Computed values

Crystal	Space group	Functional	Energy separation between the two highest valence bands [eV]
KTl2Np3O12	R-3m	DFT (r2SCAN)	0.61
NaAlB14	No. 74	DFT (r2SCAN)	0.08
Cs3Tl(SO4)2	P-3m1	DFT (r2SCAN)	0.01
Dy2TmN3	P-3m1	DFT (r2SCAN)	0.00
Cs4PbCl6	R-3c	r2SCAN+rVV10	0.00
Cs2RbMgF5	Immm	DFT (r2SCAN)	0.00
cubic BaTiO3	Pm-3m	DFT (r2SCAN)	0.00
ScMoO4F	C2/m	DFT (r2SCAN)	0.00